Computed values

Formula	System	Functional	Remark	Result
a-SiO2 with 4.1 surface OH sites per nm²	band of the umbrella of CH3 bonded to C (mixed with the wag of CH2 bonded to C and N; 2 modes per cell) at the reacting site after the step O-H* + SiMe3(NEt2) → O-SiMe2(NEt2)* + CH4, 1.5 nm² cell	rev-vdW-DF2	such values missed their lab check in r2SCAN+rVV10; one small patch, and a learned potential made the glass; the product may have lower forms	harmonic wavenumber (intensity-weighted mean) 1354 cm-1
clean Al(111)	band of the Al-Cl stretch of Cl bonded to Al and Mo (the higher in wavenumber of 2 such; 2 modes per cell) at the reacting site after the step MoCl4* → MoCl3* + Cl* (earlier: MoCl5 dissociates at its bond to Cl), 1.1 nm² cell	GGA-PBEsol	such values missed their lab check in r2SCAN+rVV10; the product may have lower forms	harmonic wavenumber (intensity-weighted mean) 424 cm-1
a-InGaZnO4 with 6.9 surface OH sites per nm²	band of the bend of OH bonded to two Zn (one mode per cell) at the reacting site before the step O-H* + AlMe3 → O-AlMe2* + CH4, 1.2 nm² cell	GGA-PBEsol	such values missed their lab check in r2SCAN+rVV10; one small patch, and a learned potential made the glass	harmonic wavenumber 762 cm-1
hydroxylated α-Al2O3(0001) surface with 15.3 bridging OH groups per nm²	band of the O-H stretch of weakly hydrogen-bonded OH bonded to two Al (3 modes per cell) at the reacting site after the step O-H* + HfI4 → O-HfI3* + HI, 1.4 nm² cell	GGA-PBEsol	such values missed their lab check in r2SCAN+rVV10; the product may have lower forms	harmonic wavenumber (intensity-weighted mean) 3591 cm-1
clean W(110)	band of the Mo-Cl stretch of Cl bonded to Mo and W (one mode per cell) at the reacting site after the step MoCl4* → MoCl3* + Cl* (earlier: MoCl5 dissociates at its bond to Cl), 1.1 nm² cell	rev-vdW-DF2	such values missed their lab check in r2SCAN+rVV10; the product may have lower forms	harmonic wavenumber 313 cm-1
clean Rh(111)	band of the bend of CH bonded to two C and Rh (mixed with the C-C stretch of CH bonded to two C and Rh; the 4th highest in wavenumber of 6 such; 2 modes per cell) at the reacting site before the step C5H5* + H* → CpH (earlier: CpH dissociates at a bond to H), 1.0 nm² cell	GGA-PBEsol	such values missed their lab check in r2SCAN+rVV10	harmonic wavenumber (intensity-weighted mean) 926 cm-1
β-Si3N4(0001) with NH2 and NH coverages of 6.0 and 6.0 nm⁻²	band of the bend of CH bonded to two C and Ru (the 5th highest in wavenumber of 7 such; one mode per cell) at the reacting site after the step Ru(chd)(CO)3 → Ru(chd)(CO)2* + CO (chd = 1,3-cyclohexadiene), 1.5 nm² cell	r²SCAN+rVV10	such values missed their lab check in r2SCAN+rVV10; the product may have lower forms	harmonic wavenumber 1006 cm-1
Si(100)-(2×1), with one H on each dimer atom	gain peak (mostly the symmetric C-H stretch of CH3 bonded to N) in the infrared difference spectrum (after less before, reacting groups only, field normal to the surface, 20 cm-1 line width) of the step Si-H* + Mo(NtBu)2(NMe2)2 → Si-Mo(NtBu)2(NMe2)* + HNMe2, 1.2 nm² cell	r²SCAN+rVV10	the product may have lower forms	harmonic wavenumber 2956 cm-1
hydroxylated monoclinic HfO2(-111) slab carrying 2.3 bridging and 2.3 terminal OH groups per square nanometer	band of the rock of CH3 bonded to Si (the 3rd highest in wavenumber of 3 such; one mode per cell) at the reacting site after the step O-H* + SiMe3Cl → O-SiMe3* + HCl, 1.3 nm² cell	GGA-PBEsol	such values missed their lab check in r2SCAN+rVV10; the product may have lower forms	harmonic wavenumber 643 cm-1
4H-silicon carbide	S_Si center, 4H polytype, charge +2, C3v symmetry, local vibrational mode: the 3rd highest of 3, mostly of atoms other than the defect's S, in a phonon gap	r²SCAN	its lab check passed, but had no case like this	harmonic wavenumber 676 cm-1; harmonic wavenumber (³⁴S in place of ³²S at the defect's S) 674 cm-1; harmonic wavenumber (¹³C in place of ¹²C at a C 1.80 Å from the defect's S) 659 cm-1
clean Ru(0001)	band of the skeletal bend at C bonded to O and W (mixed with the skeletal bend at C bonded to O, two Ru and W; skeletal bend at W bonded to five C and four Ru; the lower in wavenumber of 2 such; 2 modes per cell) at the reacting site after the step W(CO)6 → W(CO)5* + CO*, 1.0 nm² cell	r²SCAN+rVV10	such values missed their lab check in r2SCAN+rVV10; the product may have lower forms	harmonic wavenumber (intensity-weighted mean) 369 cm-1
clean Mo(110)	band of the umbrella of CH3 bonded to two Mo and Pt (mixed with the umbrella of CH3 bonded to Pt; 2 modes per cell) at the reacting site after the step Pt(MeCp)Me3 → Pt(MeCp)Me2* + Me*, 1.1 nm² cell	rev-vdW-DF2	such values missed their lab check in r2SCAN+rVV10; other bonds also changed, which the equation doesn't show; the product may have lower forms	harmonic wavenumber (intensity-weighted mean) 1146 cm-1